First-principles data

Calculations on PrBS3 (Pna2_1, #33) (at a temperature of 600 K) with DFT-r2SCAN yield a cubic forces at classical thermal displacements percent of harmonic of 23, a four phonon percent of heat carrying phonons scattering of 15 and a tunnelling percent of conductivity of 28.

With r2SCAN+rVV10, we obtain for Cs2Ba2US6 (C2/m) (at 300 K) a cubic forces at classical thermal displacements percent of harmonic of 19, a four phonon percent of heat carrying phonons scattering of 10 and a tunnelling percent of conductivity of 8.

Calculations on Ba2CaGa2As4 (C2/m) (at 600 K) with r2SCAN+rVV10 yield a cubic forces at classical thermal displacements percent of harmonic of 29, a four phonon percent of heat carrying phonons scattering of 10 and a tunnelling percent of conductivity of 14.

With DFT-r2SCAN, we obtain for AgNa2F4 (P2_1/c, #14) (at a temperature of 300 K) a cubic forces at classical thermal displacements percent of harmonic of 26, a four phonon percent of heat carrying phonons scattering of 14 and a tunnelling percent of conductivity of 15.

Calculations on TlP5 (Pmc2_1, #26) (at a temperature of 300 K) with DFT-r2SCAN yield a cubic forces at classical thermal displacements percent of harmonic of 16, a four phonon percent of heat carrying phonons scattering of 20 and a tunnelling percent of conductivity of 18.

With r2SCAN+U, we obtain for CoLiPO4 (C2/c, #15) (at a temperature of 600 K) a cubic forces at classical thermal displacements percent of harmonic of 20, a four phonon percent of heat carrying phonons scattering of 14 and a tunnelling percent of conductivity of 17.

Calculations on Nb2Mn4O9 (P-3c1, #165) (at a temperature of 600 K) with r2SCAN+U yield a cubic forces at classical thermal displacements percent of harmonic of 24, a four phonon percent of heat carrying phonons scattering of 16 and a tunnelling percent of conductivity of 37.

Calculations on ZnIn2Se4 (P-42m) (at 300 K) with r2SCAN+rVV10 yield a cubic forces at classical thermal displacements percent of harmonic of 20, a four phonon percent of heat carrying phonons scattering of 12 and a tunnelling percent of conductivity of 1.

Calculations on YGaIrO6 (P-31c) (at 300 K) with DFT-r2SCAN yield a cubic forces at classical thermal displacements percent of harmonic of 15, a four phonon percent of heat carrying phonons scattering of 3 and a tunnelling percent of conductivity of 4.

Calculations on Sr5Sn2P6 (Pbam) (at 300 K) with r2SCAN+rVV10 yield a cubic forces at classical thermal displacements percent of harmonic of 19, a four phonon percent of heat carrying phonons scattering of 6 and a tunnelling percent of conductivity of 5.

Calculations on Sn3TiO8 (Immm, #71) (at a temperature of 300 K) with DFT-r2SCAN yield a cubic forces at classical thermal displacements percent of harmonic of 14, a four phonon percent of heat carrying phonons scattering of 4 and a tunnelling percent of conductivity of 2.

Calculations on BiBaO2I (Cmcm, #63) (at a temperature of 600 K) with DFT-r2SCAN yield a cubic forces at classical thermal displacements percent of harmonic of 25, a four phonon percent of heat carrying phonons scattering of 15 and a tunnelling percent of conductivity of 11.

With DFT-r2SCAN, we obtain for PdY2O4 (Pbca, #61) (at a temperature of 300 K) a cubic forces at classical thermal displacements percent of harmonic of 16, a four phonon percent of heat carrying phonons scattering of 8 and a tunnelling percent of conductivity of 6.

Calculations on Sr2CuO2I2 (I4/mmm) (at 600 K) with r2SCAN+rVV10 yield a cubic forces at classical thermal displacements percent of harmonic of 26, a four phonon percent of heat carrying phonons scattering of 9 and a tunnelling percent of conductivity of 8.

Calculations on PtPdS2 (Pmmm, #47) (at a temperature of 300 K) with DFT-r2SCAN yield a cubic forces at classical thermal displacements percent of harmonic of 14, a four phonon percent of heat carrying phonons scattering of 8 and a tunnelling percent of conductivity of 0.00.

Calculations on TiCrLaCaO6 (Pc, #7) (at a temperature of 600 K) with r2SCAN+U yield a cubic forces at classical thermal displacements percent of harmonic of 18, a four phonon percent of heat carrying phonons scattering of 11 and a tunnelling percent of conductivity of 31.

With DFT-r2SCAN, we obtain for SrScAsH2 (Cmcm) (at 600 K) a cubic forces at classical thermal displacements percent of harmonic of 26, a four phonon percent of heat carrying phonons scattering of 14 and a tunnelling percent of conductivity of 5.

With DFT-r2SCAN, we obtain for CsBe4B3O9 (Pnma, #62) (at a temperature of 600 K) a cubic forces at classical thermal displacements percent of harmonic of 18, a four phonon percent of heat carrying phonons scattering of 15 and a tunnelling percent of conductivity of 38.

Calculations on CrGaCoO4 (P4_122, #91) (at a temperature of 300 K) with r2SCAN+U yield a cubic forces at classical thermal displacements percent of harmonic of 15, a four phonon percent of heat carrying phonons scattering of 4 and a tunnelling percent of conductivity of 2.

With DFT-r2SCAN, we obtain for V2Ca2O7 (C2/m, #12) (at a temperature of 300 K) a cubic forces at classical thermal displacements percent of harmonic of 15, a four phonon percent of heat carrying phonons scattering of 22 and a tunnelling percent of conductivity of 12.

With DFT-r2SCAN, we obtain for RhTbSr3O6 (R-3c, #167) (at a temperature of 600 K) a cubic forces at classical thermal displacements percent of harmonic of 21, a four phonon percent of heat carrying phonons scattering of 8 and a tunnelling percent of conductivity of 19.

Calculations on Ca2BO3Cl (P2_1/c, #14) (at a temperature of 300 K) with DFT-r2SCAN yield a cubic forces at classical thermal displacements percent of harmonic of 14, a four phonon percent of heat carrying phonons scattering of 9 and a tunnelling percent of conductivity of 10.

Calculations on PrLiO2 (P2_1/c, #14) (at a temperature of 300 K) with DFT-r2SCAN yield a cubic forces at classical thermal displacements percent of harmonic of 15, a four phonon percent of heat carrying phonons scattering of 12 and a tunnelling percent of conductivity of 20.

With DFT-r2SCAN, we obtain for ZnMg31O32 (Pm-3m, #221) (at a temperature of 300 K) a cubic forces at classical thermal displacements percent of harmonic of 12 and a four phonon percent of heat carrying phonons scattering of 5.

With DFT-r2SCAN, we obtain for Ti2BaO5 (Pnma, #62) (at a temperature of 600 K) a cubic forces at classical thermal displacements percent of harmonic of 20, a four phonon percent of heat carrying phonons scattering of 10 and a tunnelling percent of conductivity of 32.

With DFT-r2SCAN, we obtain for β-Y2NCl3 (C2/m, #12) (at a temperature of 600 K) a cubic forces at classical thermal displacements percent of harmonic of 23, a four phonon percent of heat carrying phonons scattering of 11 and a tunnelling percent of conductivity of 12.

Calculations on V2SiO4 (Pnma, #62) (at a temperature of 300 K) with r2SCAN+U yield a cubic forces at classical thermal displacements percent of harmonic of 15, a four phonon percent of heat carrying phonons scattering of 4 and a tunnelling percent of conductivity of 2.

With DFT-r2SCAN, we obtain for TiSnP2O8 (P2_1/m, #11) (at a temperature of 600 K) a cubic forces at classical thermal displacements percent of harmonic of 18, a four phonon percent of heat carrying phonons scattering of 22 and a tunnelling percent of conductivity of 31.

Calculations on SnAlSbO6 (P-31c, #163) (at a temperature of 600 K) with DFT-r2SCAN yield a cubic forces at classical thermal displacements percent of harmonic of 17, a four phonon percent of heat carrying phonons scattering of 4 and a tunnelling percent of conductivity of 6.

Calculations on Hf2Te (C2/m, #12) (at a temperature of 300 K) with DFT-r2SCAN yield a cubic forces at classical thermal displacements percent of harmonic of 16, a four phonon percent of heat carrying phonons scattering of 3 and a tunnelling percent of conductivity of 3.

With DFT-r2SCAN, we obtain for PtBaO3 (P6_3mc, #186) (at a temperature of 300 K) a cubic forces at classical thermal displacements percent of harmonic of 15, a four phonon percent of heat carrying phonons scattering of 11 and a tunnelling percent of conductivity of 2.

With DFT-r2SCAN, we obtain for Ge2P2S6 (P2_1/c, #14) (at a temperature of 600 K) a cubic forces at classical thermal displacements percent of harmonic of 24, a four phonon percent of heat carrying phonons scattering of 18 and a tunnelling percent of conductivity of 25.